## K₂Ho₂PaS₆ [C2/m, no. 12]
r2SCAN+rVV10 results
remark: 4f levels left out
distance to the convex hull: 25 meV per atom
ρ: 4.51 g cm⁻³
net magnetisation without the 4f contribution: 1 μB per formula unit
formation energy per atom including spin-orbit coupling: -2.093 eV/atom

## TaNi2Se2S [P21/m]
HSE06 results
calculated bandgap energy: 0.00 eV

## Sc₄Rh₅In [P4/mmm, no. 123]
r²SCAN results
Re ε_r at 633 nm wavelength: -4.2
optical dielectric constant (imaginary part, 633 nm): 12

## Ti₃Zn₂In [P4/mmm, no. 123]
r²SCAN results
average volume per atom: 16.7 A^3/atom

## LaNi₄Ga [Cmmm, no. 65]
r²SCAN results
interband imaginary permittivity ε″ at 0.5 eV: 120
interband imaginary permittivity ε″ at 0.75 eV: 65
interband imaginary permittivity ε″ at 1 eV: 52
interband imaginary permittivity ε″ at 1.25 eV: 39
interband imaginary permittivity ε″ at 1.5 eV: 29
interband imaginary permittivity ε″ at 2 eV: 19

## Sr₂Pd₃AuSb₄ [P4̄m2, no. 115]
r²SCAN results
absorption cross section per particle volume (C_abs/V) for a small sphere immersed in water, 400 to 700 nm: 26 μm²/μm³
absorption cross section per particle volume (C_abs/V) for a small sphere immersed in water, 700 to 1350 nm: 6.9 μm²/μm³

## UNTe [P4/nmm, no. 129]
r²SCAN results
formation enthalpy: -1.45 eV/atom

## TiRhPdZn [F4̄3m, no. 216]
r²SCAN results
reflectance trough wavelength: 530 nm
reflectance R(λ_dip): 45 %